Computed values

the reaction of one gaseous Pt(CH3)2(CO)2 with one gaseous HCHO to give solid platinum plus 3 gaseous CO and 2 gaseous CH4 was studied in rev-vdW-DF2 (remark: this method missed its lab check, putting depositions too far uphill), where its ΔE_elec of reaction equals -0.37 eV, its ΔrG at 200 °C, pi = 1 bar for every gas equals -2.28 eV, its ΔrG at 300 °C, pi = 1 bar for every gas equals -2.65 eV and its ΔrG at 400 °C, pi = 1 bar for every gas equals -3.01 eV.
the reaction Cu(P(CH3)3)Cp(g) + 15/2 N2O(g) → Cu(s) + P(CH3)3(g) + 5 CO(g) + 15/2 N2(g) + 5/2 H2O(g) was studied in r²SCAN+rVV10//rev-vdW-DF2 (remark: this method missed its lab check, putting depositions too far uphill), where its ΔE_elec of reaction equals -13.45 eV, its ΔrG at 200 °C, pi = 1 bar for every gas equals -19.68 eV, its ΔrG at 300 °C, pi = 1 bar for every gas equals -20.84 eV and its ΔrG at 400 °C, pi = 1 bar for every gas equals -22.01 eV.
the reaction Ni(CH2CHCH2)2(g) + 14/15 Si3H8(g) → NiSi2(s) + 4/5 SiH3CH2CHCH2(g) + 9/5 C2H4(g) + 29/15 H2(g) was studied in r²SCAN+rVV10//rev-vdW-DF2 (remark: this method missed its lab check, putting depositions too far uphill), where its ΔE_elec of reaction equals -2.25 eV, its ΔrG at 200 °C, pi = 1 bar for every gas equals -3.72 eV, its ΔrG at 300 °C, pi = 1 bar for every gas equals -4.02 eV and its ΔrG at 400 °C, pi = 1 bar for every gas equals -4.31 eV.
Within RPBE//rev-vdW-DF2, the reaction Rh(hfac)(CO)2(g) + 9/2 H2(g) + 3/2 O2(g) → Rh(s) + CF3CHO(g) + CO2(g) + 3 CO(g) + CH4(g) + H2O(g) + 3 HF(g) (hfac: hexafluoroacetylacetonate) (remark: this method missed its lab check, putting depositions too far uphill) is found to have a ΔE_elec of reaction of -7.13 eV, a ΔrG at 200 °C, pi = 1 bar for every gas of -9.39 eV, a ΔrG at 300 °C, pi = 1 bar for every gas of -9.95 eV and a ΔrG at 400 °C, pi = 1 bar for every gas of -10.50 eV.
Within RPBE//rev-vdW-DF2, the reaction ScCp3(g) + 1/2 Si3H8(g) → ScSi(s) + 1/2 cyclo[CH(SiH3)CHCHCHCH](g) + 5/2 CpH(g) (remark: this method missed its lab check, putting depositions too far uphill) is found to have a ΔE_elec of reaction of 0.79 eV, a ΔrG at 200 °C, pi = 1 bar for every gas of -0.24 eV, a ΔrG at 300 °C, pi = 1 bar for every gas of -0.47 eV and a ΔrG at 400 °C, pi = 1 bar for every gas of -0.68 eV.
the reaction Ti(CH3)Cl3(g) + 7 SiH3Cl(g) → TiSi2(s) + 5 SiCl2(g) + 10 H2(g) + CH4(g) was studied in RPBE//rev-vdW-DF2 (remark: this method missed its lab check, putting depositions too far uphill), where its ΔE_elec of reaction equals 5.62 eV, its ΔrG at 200 °C, pi = 1 bar for every gas equals 0.67 eV, its ΔrG at 300 °C, pi = 1 bar for every gas equals -0.26 eV and its ΔrG at 400 °C, pi = 1 bar for every gas equals -1.20 eV.
the reaction Ir(CH2CHCH2)(CO)3(g) + 9 H2O(g) → Ir(s) + 6 CO2(g) + 23/2 H2(g) was studied in optB88-vdW//rev-vdW-DF2 (remark: this method missed its lab check, putting depositions too far uphill), where its ΔE_elec of reaction equals 1.85 eV, its ΔrG at 200 °C, pi = 1 bar for every gas equals -3.67 eV, its ΔrG at 300 °C, pi = 1 bar for every gas equals -4.40 eV and its ΔrG at 400 °C, pi = 1 bar for every gas equals -5.17 eV.
the reaction 6 AlH3(N(CH3)3)(g) + 2 WOF4(g) → W(s) + WO2F2(g) + 6 AlF(g) + 6 N(CH3)3(g) + 9 H2(g) was studied in RPBE//rev-vdW-DF2 (remark: this method missed its lab check, putting depositions too far uphill), where its ΔE_elec of reaction equals 2.24 eV, its ΔrG at 200 °C, pi = 1 bar for every gas equals -7.30 eV, its ΔrG at 300 °C, pi = 1 bar for every gas equals -9.15 eV and its ΔrG at 400 °C, pi = 1 bar for every gas equals -11.00 eV.
the reaction Ni(Me-amd)2(g) + Al(C2H5)3(g) → Ni(s) + Al(Me-amd)(C2H5)2(g) + CH3NC(CH3)NCH2(g) + C2H6(g) (Me-amd: N,N'-dimethylacetamidinate) was studied in RPBE//rev-vdW-DF2 (remark: this method missed its lab check, putting depositions too far uphill), where its ΔE_elec of reaction equals -1.88 eV, its ΔrG at 200 °C, pi = 1 bar for every gas equals -2.54 eV, its ΔrG at 300 °C, pi = 1 bar for every gas equals -2.67 eV and its ΔrG at 400 °C, pi = 1 bar for every gas equals -2.80 eV.
Within RPBE//rev-vdW-DF2, the reaction 13 Al(CH3CH(CH2)CH3)3(g) + 3 [CuI]3(g) → Cu9Al4(s) + 9 Al(CH3CH(CH2)CH3)2I(g) + 21 CH3C(CH2)CH3(g) + 21/2 H2(g) (remark: this method missed its lab check, putting depositions too far uphill) is found to have a ΔE_elec of reaction of 0.31 eV, a ΔrG at 200 °C, pi = 1 bar for every gas of -19.83 eV, a ΔrG at 300 °C, pi = 1 bar for every gas of -23.42 eV and a ΔrG at 400 °C, pi = 1 bar for every gas of -27.03 eV.
the reaction MoO2(acac)2(g) + 5/6 NH3(g) → Mo(s) + 7/4 Hacac(g) + 5/4 CO(g) + 5/12 N2(g) + 5/4 H2O(g) (Hacac: acetylacetone (enol), acac: acetylacetonate) was studied in r²SCAN+rVV10//rev-vdW-DF2 (remark: this method missed its lab check, putting depositions too far uphill), where its ΔE_elec of reaction equals 3.43 eV, its ΔrG at 200 °C, pi = 1 bar for every gas equals 1.08 eV, its ΔrG at 300 °C, pi = 1 bar for every gas equals 0.63 eV and its ΔrG at 400 °C, pi = 1 bar for every gas equals 0.19 eV.
the reaction HfCp2Cl2(g) + 22/7 SiH2I2(g) → HfSi(s) + 10/7 CpH(g) + SiI4(g) + 10/7 C2H4(g) + 8/7 SiI2(g) + 2 HCl(g) was studied in rev-vdW-DF2 (remark: this method missed its lab check, putting depositions too far uphill), where its ΔE_elec of reaction equals 4.81 eV, its ΔrG at 200 °C, pi = 1 bar for every gas equals 2.92 eV, its ΔrG at 300 °C, pi = 1 bar for every gas equals 2.51 eV and its ΔrG at 400 °C, pi = 1 bar for every gas equals 2.11 eV.
the reaction 6 Ni(s) + B2H6(g) → 2 Ni3B(s) + 3 H2(g) was studied in optB88-vdW//rev-vdW-DF2 (remark: not checked against measurements), where its ΔE_elec of reaction equals -1.85 eV, its ΔrG at 200 °C, pi = 1 bar for every gas equals -3.25 eV, its ΔrG at 300 °C, pi = 1 bar for every gas equals -3.47 eV and its ΔrG at 400 °C, pi = 1 bar for every gas equals -3.70 eV.
Within rev-vdW-DF2, the reaction 5 Ni(CH2CHCH2)Cp(g) + 8 AlI3(g) + 5/2 H2(g) → Ni5Al3(s) + 5 AlCp(g) + 5 C2H2(g) + 12 I2(g) + 5 CH4(g) (remark: this method missed its lab check, putting depositions too far uphill) is found to have a ΔE_elec of reaction of 24.47 eV, a ΔrG at 200 °C, pi = 1 bar for every gas of 16.92 eV, a ΔrG at 300 °C, pi = 1 bar for every gas of 15.42 eV and a ΔrG at 400 °C, pi = 1 bar for every gas of 13.95 eV.
Within optB88-vdW//rev-vdW-DF2, the overall deposition reaction MoCl5(g) + 3/2 Si3H8(g) → MoSi2(s) + 5/2 SiCl2(g) + 6 H2(g) (remark: this method missed its lab check, putting depositions too far uphill) is found to have a ΔE_elec of reaction of -1.27 eV, a ΔrG at 200 °C, pi = 1 bar for every gas of -4.81 eV, a ΔrG at 300 °C, pi = 1 bar for every gas of -5.47 eV and a ΔrG at 400 °C, pi = 1 bar for every gas of -6.13 eV.
Within rev-vdW-DF2, the reaction of 3 HfF4(g) with 6 N2H4(g) to give Hf3N4(s), 2 N2(g), 4 NH3(g) and 12 HF(g) (remark: this method missed its lab check, putting depositions too far uphill) is found to have a ΔE_elec of reaction of 2.53 eV, a ΔrG at 200 °C, pi = 1 bar for every gas of -3.56 eV, a ΔrG at 300 °C, pi = 1 bar for every gas of -4.66 eV and a ΔrG at 400 °C, pi = 1 bar for every gas of -5.77 eV.
Within RPBE//rev-vdW-DF2, the reaction RuCl2(CO)3(g) + Al(CH3)3(g) → RuAl(s) + 1/2 C2H6(g) + 2 CH3Cl(g) + 3 CO(g) (remark: this method missed its lab check, putting depositions too far uphill) is found to have a ΔE_elec of reaction of 0.97 eV, a ΔrG at 200 °C, pi = 1 bar for every gas of -1.06 eV, a ΔrG at 300 °C, pi = 1 bar for every gas of -1.46 eV and a ΔrG at 400 °C, pi = 1 bar for every gas of -1.85 eV.
Within r²SCAN+rVV10//rev-vdW-DF2, the reaction 8 HfN(s) + Hf(N(CH3)2)4(g) → 3 Hf3N4(s) + 2 C(s) + 6 CH4(g) (remark: this method missed its lab check, putting depositions too far uphill) is found to have a ΔE_elec of reaction of -8.28 eV, a ΔrG at 200 °C, pi = 1 bar for every gas of -11.33 eV, a ΔrG at 300 °C, pi = 1 bar for every gas of -11.86 eV and a ΔrG at 400 °C, pi = 1 bar for every gas of -12.38 eV.
the reaction Ru(CH2CHCHCH2)(PhEt)(g) → Ru(s) + cyclo[C(CHCH2)CHCHCHCHCH](g) + 2 C2H4(g) (PhEt: ethylbenzene) was studied in RPBE//rev-vdW-DF2 (remark: this method missed its lab check, putting depositions too far uphill), where its ΔE_elec of reaction equals 0.05 eV, its ΔrG at 200 °C, pi = 1 bar for every gas equals -1.78 eV, its ΔrG at 300 °C, pi = 1 bar for every gas equals -2.13 eV and its ΔrG at 400 °C, pi = 1 bar for every gas equals -2.47 eV.
Within rev-vdW-DF2, the gas–solid reaction CoH(PF3)4(g) + Si2Cl6(g) + 5/2 H2(g) -> CoSi2(s) + 4 PF3(g) + 6 HCl(g) (remark: this method missed its lab check, putting depositions too far uphill) is found to have a ΔE_elec of reaction of 5.04 eV, a ΔrG at 200 °C, pi = 1 bar for every gas of 0.69 eV, a ΔrG at 300 °C, pi = 1 bar for every gas of -0.15 eV and a ΔrG at 400 °C, pi = 1 bar for every gas of -0.98 eV.
Within rev-vdW-DF2, the overall deposition reaction TiF4(g) + 4/3 NH3(g) → TiN(s) + 1/6 N2(g) + 4 HF(g) (remark: this method missed its lab check, putting depositions too far uphill) is found to have a ΔE_elec of reaction of 3.01 eV, a ΔrG at 200 °C, pi = 1 bar for every gas of 1.85 eV, a ΔrG at 300 °C, pi = 1 bar for every gas of 1.64 eV and a ΔrG at 400 °C, pi = 1 bar for every gas of 1.43 eV.